{"compound": "K2NiMnS4", "space_group": "Fddd", "method": "DFT (r2SCAN)", "ΔHf [eV atom⁻¹]": -0.97}